Simulation summary

compound; space group; method; result
LaCuTeS; P21/c; r²SCAN; computed direct band gap 0.68 eV
Cs2Au3Hg; Pmma; r2SCAN+rVV10, from the optical spectrum; free-carrier plasma frequency ωp 2.65 eV